First-principles data

With r²SCAN+U, we obtain for SrMoF6 (P-1, #2) an upper limit of the phonon spectrum of 664 1/cm, an ωLO,max at Γ of 664 1/cm, a mean phonon frequency of 267 1/cm, a first-moment Debye temperature of 512 K, a largest phonon band gap of 133 1/cm and an energy of zero-point lattice vibrations of 49.6 meV atom⁻¹.

Calculations on BaGaIrO6 (P312, #149) with r2SCAN yield an upper limit of the phonon spectrum of 747 1/cm.

Calculations on Na5OsO6 (C2/m, #12) with r2SCAN (remark: may be too low, without LO-TO splitting) yield an upper limit of the phonon spectrum of 737 1/cm.

With r²SCAN+U, we obtain for MnAl2TeO8 (Cmmm, #65) an upper limit of the phonon spectrum of 852 1/cm, an ωLO,max at Γ of 831 1/cm, a mean phonon frequency of 463 1/cm, a first-moment Debye temperature of 887 K, a largest phonon band gap of 0 1/cm and an energy of zero-point lattice vibrations of 86.0 meV atom⁻¹.